{"formula": "gaseous Nb(NMe2)2⁺", "case": "triplet, cation of: bis(dimethylamido)niobium", "xc": "ωB97X-D3(BJ)", "zero-point energy [eV]": 4.482}
{"formula": "gaseous AlBr3(C2H4)⁻", "case": "doublet, anion of: tribromo(ethylene)aluminium", "xc": "ωB97X-D3(BJ)", "zero-point energy [eV]": 1.472}
{"formula": "gaseous AsFBr", "case": "name: bromofluoroarsenic", "xc": "ωB97X-D3(BJ)", "zero-point energy [eV]": 0.075}
{"formula": "gaseous YO⁺", "case": "singlet, cation of: yttrium monoxide", "xc": "ωB97X-D3(BJ)", "zero-point energy [eV]": 0.061, "harmonic wavenumber [cm-1]": 978}
{"formula": "gaseous ZrCl(OMe)3⁺", "case": "doublet, cation of: chlorotrimethoxozirconium", "xc": "ωB97X-D3(BJ)", "zero-point energy [eV]": 3.364}
{"formula": "gaseous GeMe3(OSiMe3)⁺", "case": "doublet, cation of: trimethyl(trimethylsiloxy)germane", "xc": "ωB97X-D3(BJ)", "zero-point energy [eV]": 6.111}
{"formula": "gaseous SiMe2(NC4H8)⁺", "case": "singlet, cation of: dimethyl(pyrrolidino)silicon", "xc": "ωB97X-D3(BJ)", "zero-point energy [eV]": 5.332}
{"formula": "gaseous SnCl4(NHMe2)⁺", "case": "doublet, in loosely held pieces, cation of: tetrachloro(dimethylamine)tin", "xc": "ωB97X-D3(BJ)", "zero-point energy [eV]": 2.634}
{"formula": "gaseous C2Cl4", "case": "name: tetrachloroethylene", "xc": "ωB97X-D3(BJ)", "zero-point energy [eV]": 0.438, "lowest harmonic wavenumber [cm-1]": 103, "highest harmonic wavenumber [cm-1]": 1694}
{"formula": "gaseous Ta(NtBu)(NEt2)⁺", "case": "doublet, rearranged, cation of: (tert-butylimido)(diethylamido)tantalum", "xc": "ωB97X-D3(BJ)", "zero-point energy [eV]": 7.296}
{"formula": "gaseous SiCl3I⁻", "case": "doublet, anion of: trichloroiodosilane", "xc": "ωB97X-D3(BJ)", "zero-point energy [eV]": 0.137, "lowest harmonic wavenumber [cm-1]": 70, "highest harmonic wavenumber [cm-1]": 500}
{"formula": "gaseous MoClBr⁺", "case": "quartet, cation of: bromochloromolybdenum", "xc": "ωB97X-D3(BJ)", "zero-point energy [eV]": 0.057}
{"formula": "gaseous VO(NH2)", "case": "name: amidooxovanadium", "xc": "ωB97X-D3(BJ)", "zero-point energy [eV]": 0.730, "lowest harmonic wavenumber [cm-1]": 138, "highest harmonic wavenumber [cm-1]": 3646}
{"formula": "gaseous PH(tBu)", "case": "name: (tert-butyl)hydridophosphorus", "xc": "ωB97X-D3(BJ)", "zero-point energy [eV]": 3.545}
{"formula": "gaseous Ni(EtCp)⁺", "case": "triplet, cation of: (ethylcyclopentadienyl)nickel", "xc": "ωB97X-D3(BJ)", "remark": "a ground state's spin is unsure", "zero-point energy [eV]": 3.857}
{"formula": "gaseous CF3CN⁺", "case": "doublet, cation of: trifluoroacetonitrile", "xc": "ωB97X-D3(BJ)", "zero-point energy [eV]": 0.572, "lowest harmonic wavenumber [cm-1]": 121, "highest harmonic wavenumber [cm-1]": 2056}
{"formula": "gaseous GaEt2", "case": "name: diethylgallium", "xc": "ωB97X-D3(BJ)", "zero-point energy [eV]": 3.505}
{"formula": "gaseous CuMe2", "case": "name: dimethylcopper", "xc": "ωB97X-D3(BJ)", "zero-point energy [eV]": 1.887}
{"formula": "gaseous GeF3(OH)⁺", "case": "doublet, cation of: trifluoro(hydroxy)germane", "xc": "ωB97X-D3(BJ)", "zero-point energy [eV]": 0.516, "lowest harmonic wavenumber [cm-1]": 89, "highest harmonic wavenumber [cm-1]": 3525}
{"formula": "gaseous CFBr⁻", "case": "doublet, anion of: bromofluoromethylene", "xc": "ωB97X-D3(BJ)", "zero-point energy [eV]": 0.097}
{"formula": "gaseous CrOF3⁺", "case": "singlet, cation of: trifluorooxochromium", "xc": "ωB97X-D3(BJ)", "zero-point energy [eV]": 0.340, "lowest harmonic wavenumber [cm-1]": 234, "highest harmonic wavenumber [cm-1]": 1270}
{"formula": "gaseous PtF5", "case": "name: platinum pentafluoride", "xc": "ωB97X-D3(BJ)", "zero-point energy [eV]": 0.308, "lowest harmonic wavenumber [cm-1]": 128, "highest harmonic wavenumber [cm-1]": 724}
{"formula": "gaseous SiMe(NH2)3", "case": "name: triamino(methyl)silane", "xc": "ωB97X-D3(BJ)", "zero-point energy [eV]": 3.166}
{"formula": "gaseous W(N2)⁺", "case": "sextet, cation of: (dinitrogen)tungsten", "xc": "ωB97X-D3(BJ)", "zero-point energy [eV]": 0.203}
{"formula": "gaseous InMe2(GeH3)", "case": "name: (germyl)dimethylindium", "xc": "ωB97X-D3(BJ)", "zero-point energy [eV]": 2.553}
{"formula": "gaseous TeMe(NHMe)⁺", "case": "doublet, cation of: methyl(methylamido)tellurium", "xc": "ωB97X-D3(BJ)", "zero-point energy [eV]": 2.482}
{"formula": "gaseous W(NH2)3⁻", "case": "triplet, anion of: triamidotungsten", "xc": "ωB97X-D3(BJ)", "zero-point energy [eV]": 1.988}
{"formula": "gaseous BCl(NH3)⁻", "case": "doublet, in loosely held pieces, anion of: amminechloroboron", "xc": "ωB97X-D3(BJ)", "remark": "the ion is at best metastable", "zero-point energy [eV]": 1.044, "lowest harmonic wavenumber [cm-1]": 124, "highest harmonic wavenumber [cm-1]": 3509}
{"formula": "gaseous BMe(NH2)2⁺", "case": "doublet, cation of: diamino(methyl)borane", "xc": "ωB97X-D3(BJ)", "zero-point energy [eV]": 2.562}
{"formula": "gaseous MoO2Cl(OEt)⁺", "case": "doublet, cation of: chloro(ethoxo)dioxomolybdenum", "xc": "ωB97X-D3(BJ)", "remark": "the ion is at best metastable", "zero-point energy [eV]": 2.026}
{"formula": "gaseous ClO2F⁻", "case": "doublet, much stretched, anion of: fluorodioxochlorine", "xc": "ωB97X-D3(BJ)", "zero-point energy [eV]": 0.186}
{"formula": "gaseous Sn(O)Me2⁻", "case": "doublet, anion of: dimethyloxotin", "xc": "ωB97X-D3(BJ)", "zero-point energy [eV]": 1.961}